pyrite IrO2, Cd_Ir center, 25% Cd doping by r²SCAN → a-axis length 5.010 Å, avg. dopant–NN distance (6 neighbors) 2.289 Å, per-atom volume change ΔV/V_0 7.797 %
orthorhombic Ag4La [No. 63] by GGA-PBEsol → mean atomic volume 22 Å3/atom